Simulation summary

- WMoS$_{3}$Se in P3m1, +2% biaxial strain in the (0001) plane, other dimensions held: rev-vdW-DF2 average electron effective mass 0.43 m₀